Simulation summary

Within optB88-vdW, Pb incorporated on the In sublattice (Pb_{In}) (site 2 of 6) in monoclinic In6NP3As2 in No. 6 (substituted fraction x = 1/12) (remark: doubtful: it includes the strain energy of another functional's geometry) is found to have a substitution energy of 1.00 eV.
Within HISS, orthorhombic ZnInNO in No. 26 is found to have a theoretical widest gap near the Fermi level of 1.838 eV and a theoretical gap between filled and empty levels of 1.838 eV.
Within r2SCAN meta-GGA, the (100) surface of IrSn4 in P4/nbm (12.7 Å film) is found to have a work function of 4.27 eV.
The (11-20) surface of trigonal TlCrVI6 in No. 149 (14.2 Å thick film) was studied in r2SCAN meta-GGA, where its electron affinity equals 5.07 eV.
The (1 1 0) surface of tetragonal Hf2TiNi in No. 123 (4.4 Å thick film) was studied in DFT (PBEsol), where its density of states within about 0.2 eV of the Fermi level equals 1.068 states/eV per atom.
Within HSE06 hybrid DFT, a neutral Au vacancy (V_{Au}) in rhombohedral Au2SnSb2 in No. 166 (35-atom supercell, elemental reference states) (remark: doubtful: it includes the strain energy of another functional's geometry) is found to have a defect formation energy of 0.53 eV.
Within HSE06 hybrid DFT, Ga incorporated on the Al sublattice (Ga_{Al}) in orthorhombic LaAlO3 (lanthanum aluminium oxide) in No. 74 (substituted fraction x = 1/12) is found to have a substitution energy of 3.35 eV.
Within HSE06 hybrid DFT, the (0 0 1) surface of orthorhombic perovskite strontium tin oxide in No. 62 (5.7 Å thick film) is found to have a surface energy of 1.07 J/m2.
Within SOGGA, the (110) surface of ZnGeN2 in I-42d (8.0 Å film) is found to have a theoretical smallest direct gap of 1.423 eV. As measured, bulk ZnGeN2 (Pna21) has a band gap of 3.2 eV.
Within DFT (PBEsol), the neutral Sc self-interstitial (Sc_{i}) in rhombohedral Y2Sc2GaN5 in No. 166 (cell size N_atoms = 30) is found to have a theoretical widest gap near the Fermi level of 0.403 eV and a theoretical gap between filled and empty levels of 0.000 eV.
Within PET-OMAD-S (machine-learned potential), Ag2Zn2InGaS6 in P1 is found to have a shear modulus (Hill average) of 22.35 GPa, a Young's modulus (Hill average) of 60.32 GPa, a highest zone-centre vibration of the computed cell of 361.1 cm⁻¹, an energy of mixing from AgZnGaS3 and AgZnInS3 in the Cm structure of 1.616 meV/atom, a Poisson's ratio (Hill average) of 0.350 and a longitudinal speed of sound in a polycrystal of 4.535 km/s.
Within r2SCAN+SOC, the (1 1 0) surface of tetragonal Ti3TaRu2 in No. 123 (4.3 Å thick film) is found to have a density of states within about 0.2 eV of the Fermi level of 0.948 states/eV per atom.